compound  space group  system  theory  remark  specific surface energy [J/m²]
(1 1 0)-oriented GaCuGe surface  No. 216  4.1-Å-thick slab  HISS+SOC  doubtful: it includes the strain energy of another functional's geometry  0.81
plutonium oxychloride (PuOCl)  No. 129  (1 0 0) face, 7.9-Å-thick slab  MACE-MPA-0 (machine-learned potential)  -  0.63
Ru4FeGa5  P4/mmm  (110) surface, 8.4 Å film  DFT (LDA)  doubtful: it includes the strain energy of another functional's geometry  2.05
ZrHgS2  C2/c  (100) surface, 9.3 Å film  DFT-r2SCAN  -  0.43